Computed values

At the DFT-r2SCAN level, rhombohedral Cd2Fe3Ge (R-3m) shows an average DOS within approximately ±0.2 eV of the Fermi level of 0.772 states/eV per atom, a spin polarization near E_F of -46.86 % and a maximum spin magnetic moment on a single atom of 2.549 μ_B.